First-principles data

We ran vdW-DF2 on La7O5F11 [C2] and found that its theoretical smallest direct gap is 4.776 eV.
When C5H5ClIN [P21/m] (-2.25% uniaxial strain along [001], other dimensions held) is calculated with HSE06+D3, the theoretical smallest direct gap is 3.149 eV and the hole mass (harmonic mean over directions) is 3.047 m_e.